{"compound": "PH* → H* + P*, MoSi₂(110) (tetragonal polymorph), Mo/Si-terminated", "method": "rev-vdW-DF2", "remark": "the saddle is mainly another motion than the bond's breaking", "P-H distance in the transition state (breaking bond) [Å]": 1.45, "magnitude of the transition state's imaginary frequency (rigid slab) [cm-1]": 372, "net Bader charge on the adsorbate in the transition state [e]": -0.98, "zero-point correction to the forward barrier [eV]": -0.03}